The (110) surface of HgCd3Te4 (P-43m) (ending in HgCdTe2 over Cd2Te2, from the bulk band edges) was studied in r2SCAN+rVV10, where its ionization energy equals 5.43 eV.

Within r2SCAN+rVV10, rock-salt NaBr(110) surface (NaBr termination above NaBr) is found to have an outer atoms move out from slab middle (Na) of -0.17 Å and an outer atoms move out from slab middle (Br) of 0.04 Å.